DFT results

SiO2(0001) (α-quartz, 9.7 geminal SiOH/nm²), etch step (*O)2SiCl2 + HCl(g) + H2O(g) → (*O)SiCl3 + *OH + H2O(g) (HCl breaking the Si-O back bond, with H2O as the proton's relay), computational cell spanning 1.44 nm² in the surface plane by HSE06-D3(BJ)//r²SCAN+rVV10 (remark: r2SCAN+rVV10 missed its lab check on barriers; a lower path may exist; a proton is already shared or passed in the adsorbed state) => activation barrier (from the adsorbed state) 2.17 eV